a 3-atom Ir cluster on a free monolayer of MoS2, with one top S in 16 missing, lowest flat-lying form by r2SCAN+rVV10 => shortest Ir-Ir distance within the cluster 2.42 Å, shortest distance to a surface S atom 2.32 Å, net Bader charge on the cluster -0.05 e, net Hirshfeld spin moment on the cluster 0.9 μB, adhesion energy against the free cluster frozen in this shape (positive if bound) 8.26 eV